Calculated properties

| Compound | System | Theory | Remark | Result |
|---|---|---|---|---|
| the gas-phase protolysis SnCl3F + HF → SnCl2F2 + HCl | - | ωB97M-V//ωB97X-D3(BJ) | - | ΔH_rxn at 298 K 30.9 kJ mol⁻¹; ΔrG(100 °C, 1 bar) 28.1 kJ mol⁻¹; ΔrG(200 °C, 1 bar) 27.3 kJ mol⁻¹; ΔrG(300 °C, 1 bar) 26.4 kJ mol⁻¹; ΔrG(400 °C, 1 bar) 25.6 kJ mol⁻¹ |
| gas-phase ligand-exchange reaction Hf(C2H5)Cl3 + Zn(C2H5)2 → Hf(C2H5)2Cl2 + Zn(C2H5)Cl | - | CCSD(T)//ωB97X-D3(BJ) | not checked against measurements | ΔH_rxn at 298 K 39.5 kJ mol⁻¹ |
| gas-phase protolysis TaH3Cp2 + HI → TaH3CpI + CpH | - | r2SCAN-D4//ωB97X-D3(BJ) | the same calculation in ωB97M-V missed its lab check on transition metals' reaction enthalpies | ΔH_rxn at 298 K 73.2 kJ mol⁻¹ |
| the gas-phase abstraction Zn(CH3)2 + Cl → Zn(CH2)(CH3) + HCl | - | r2SCAN-D4//ωB97X-D3(BJ) | - | ΔH_rxn at 298 K -27.0 kJ mol⁻¹ |
| abstraction reaction TiF4 + GeH3 → TiF3 + GeH3F in the gas phase | - | r2SCAN-D4//ωB97X-D3(BJ) | the same calculation in ωB97M-V missed its lab check on transition metals' reaction enthalpies | ΔH_rxn at 298 K 59.4 kJ mol⁻¹ |
| gas-phase ligand-exchange reaction Al(C2H5)(CH3)2 + Zn(C2H5)2 → Al(C2H5)2(CH3) + Zn(C2H5)(CH3) | - | ωB97M-V//ωB97X-D3(BJ) | not checked against measurements | ΔH_rxn at 298 K -3.2 kJ mol⁻¹; ΔrG(100 °C, 1 bar) -2.7 kJ mol⁻¹; ΔrG(200 °C, 1 bar) -2.6 kJ mol⁻¹; ΔrG(300 °C, 1 bar) -2.5 kJ mol⁻¹; ΔrG(400 °C, 1 bar) -2.3 kJ mol⁻¹ |
| the gas-phase ligand exchange CuI + SiH(CH3)3 → CuH + SiI(CH3)3 | - | CCSD(T)//ωB97X-D3(BJ) | not checked against measurements | ΔH_rxn at 298 K 61.5 kJ mol⁻¹ |
| gas-phase formation of SiF3NHN(CH3)2 and HF from SiF4 and (CH3)2NNH2 by protonolysis | - | r2SCAN-D4//ωB97X-D3(BJ) | - | ΔH_rxn at 298 K 68.9 kJ mol⁻¹ |
| the gas-phase ligand exchange RhH2F4 + BH3 → RhH3F3 + BH2F | - | r2SCAN-D4//ωB97X-D3(BJ) | not checked against measurements; a species has a lower, rearranged form; a species is a high-lying quartet, not what would really form | ΔH_rxn at 298 K -266.8 kJ mol⁻¹ |
| gas-phase ligand-exchange reaction TaHBr4 + AlH3 → TaH2Br3 + AlH2Br | - | CCSD(T)//ωB97X-D3(BJ) | not checked against measurements | ΔH_rxn at 298 K -18.1 kJ mol⁻¹ |
| the gas-phase oxidative addition PtCl2(CO)2 + GeH4 → PtH(GeH3)Cl2(CO)2 | - | r2SCAN-D4//ωB97X-D3(BJ) | the same calculation in ωB97M-V missed its lab check on transition metals' reaction enthalpies | ΔH_rxn at 298 K 30.6 kJ mol⁻¹ |
| abstraction reaction O + Cu(Me-amd) → OH + Cu(CH3NC(CH2)NCH3) (gas phase) | Me-amd: N,N'-dimethylacetamidinate | CCSD(T)//ωB97X-D3(BJ) | the same calculation in ωB97M-V missed its lab check on transition metals' reaction enthalpies | ΔH_rxn at 298 K -22.0 kJ mol⁻¹ |
| gas-phase formation of WClF4 and HCl from WCl2F3 and HF by protonolysis | - | r2SCAN-D4//ωB97X-D3(BJ) | the same calculation in ωB97M-V missed its lab check on transition metals' reaction enthalpies; strong spin-orbit coupling is left out | ΔH_rxn at 298 K -9.1 kJ mol⁻¹ |
| bimolecular oxidative-addition reaction between Mo(CH2CHCHCH2)2(g) and SiH2Cl2(g) producing Mo(CH2CHCHCH2)2(SiH2Cl)Cl(g) | - | r2SCAN-D4//ωB97X-D3(BJ) | the same calculation in ωB97M-V missed its lab check on transition metals' reaction enthalpies | ΔH_rxn at 298 K -122.6 kJ mol⁻¹ |
| gas-phase ligand exchange Ta((CH3)3CN)(N(CH3)2)3 + AlH(CH3)2 → TaH((CH3)3CN)(N(CH3)2)2 + Al(N(CH3)2)(CH3)2 | - | PBE0-D3(BJ)//ωB97X-D3(BJ) | not checked against measurements | ΔH_rxn at 298 K -3.6 kJ mol⁻¹ |
| the gas-phase protolysis SnCl4 + CH3CH2OH → Sn(CH3CH2O)Cl3 + HCl | - | PBE0-D3(BJ)//ωB97X-D3(BJ) | - | ΔH_rxn at 298 K 50.9 kJ mol⁻¹ |
| gas-phase formation of Nb(OH)3F2 and HF from Nb(OH)2F3 and H2O by protonolysis | - | CCSD(T)//ωB97X-D3(BJ) | the same calculation in ωB97M-V missed its lab check on transition metals' reaction enthalpies | ΔH_rxn at 298 K 29.8 kJ mol⁻¹ |
| the gas-phase addition RuOF4 + HF → Ru(OH)F5 | - | PW6B95-D3(BJ)//ωB97X-D3(BJ) | not checked against measurements; spin-contaminated | ΔH_rxn at 298 K 76.0 kJ mol⁻¹ |
| gas-phase formation of B(OCH3)3 and HBr from BBr(OCH3)2 and CH3OH by protonolysis | - | PBE0-D3(BJ)//ωB97X-D3(BJ) | - | ΔH_rxn at 298 K -48.5 kJ mol⁻¹ |
| gas-phase formation of SiH2(OH)2 and HCl from SiH2ClOH and H2O by protonolysis | - | r2SCAN-D4//ωB97X-D3(BJ) | - | ΔH_rxn at 298 K -5.7 kJ mol⁻¹ |
| gas-phase reaction HfI3 → HfI2 + I | - | r2SCAN+rVV10//PBE0-D3(BJ) | not checked against measurements | enthalpy of reaction at 298 K 368.8 kJ mol⁻¹ |
| gas-phase oxidative addition Rh(C2H4)Cp + SiHCl3 → RhH(SiCl3)(C2H4)Cp | - | r2SCAN-D4//ωB97X-D3(BJ) | the same calculation in ωB97M-V missed its lab check on transition metals' reaction enthalpies | ΔH_rxn at 298 K -222.7 kJ mol⁻¹ |
| gas-phase formation of In(CH3O)3 and CH4 from In(CH3O)2(CH3) and CH3OH by protonolysis | - | PW6B95-D3(BJ)//ωB97X-D3(BJ) | - | ΔH_rxn at 298 K -22.2 kJ mol⁻¹ |
| insertion channel of the gas-phase SiHCl + TiBr4 reaction leading to Ti(SiHBrCl)Br3 | - | ωB97M-V//ωB97X-D3(BJ) | this method missed its lab check on transition metals' reaction enthalpies | ΔH_rxn at 298 K -127.1 kJ mol⁻¹; ΔrG(100 °C, 1 bar) -70.2 kJ mol⁻¹; ΔrG(200 °C, 1 bar) -53.8 kJ mol⁻¹; ΔrG(300 °C, 1 bar) -37.3 kJ mol⁻¹; ΔrG(400 °C, 1 bar) -20.8 kJ mol⁻¹ |